TaCoW₂ [F4̄3m, #216], neutral missing tantalum atom, 32-atom supercell, referenced to the pure elements / PET-OMat-S (machine-learned potential) (remark: not the ground state) / formation energy: 2.73 eV
MgGeN2 [R-3m], neutral Mg vacancy, 28-atom cell, from the pure elements / rSCAN (remark: doubtful: it includes the strain energy of another functional's geometry) / formation energy: 5.72 eV